AgGa3AsPSe2 in P1
functional: DFT (r2SCAN)
formation enthalpy: -0.50 eV atom⁻¹

Nb4Pt2In5 in P2/m
functional: DFT (r2SCAN)
formation enthalpy: -0.26 eV atom⁻¹

Sc2Cu2Sn in P4/mbm
functional: DFT (PBEsol)
formation enthalpy: -0.48 eV atom⁻¹

MgVRh2 in Fm-3m
functional: BLYP
formation enthalpy: -0.52 eV atom⁻¹